Calculated properties

With r²SCAN+rVV10, we obtain for bis(cyclopentadienyl)ruthenium adsorbed on a full inhibitor layer of aniline (bound by aniline → C6H6N* + ½ H2; 4.5 per nm²), less one molecule per cell, on TiN (100), bare (supercell area of 1.78 nm²) a nearest-neighbour distance from the molecule's C to surface Ti of 2.90 Å, a vertical position of the precursor's Ru atom relative to the topmost non-hydrogen atom of the unperturbed layer, positive above of -1.2 Å and a Bader net charge of the adsorbate of 0.00 e.
Calculations on bis(ethylcyclopentadienyl)ruthenium adsorbed on a full inhibitor layer of aniline (bound by aniline + OH* → C6H6N* + H2O; 2.7 per nm²), less one molecule per cell, on a-TiO2 with an OH site density of 4.1 sites/nm² (supercell area of 1.46 nm²) with r²SCAN+rVV10 (remark: one patch of a glass that a learned potential made) yield a nearest-neighbour distance from the molecule's C to surface Ti of 3.26 Å, a vertical position of the precursor's Ru atom relative to the topmost non-hydrogen atom of the unperturbed layer, positive above of -1.0 Å and a Bader net charge of the adsorbate of 0.00 e.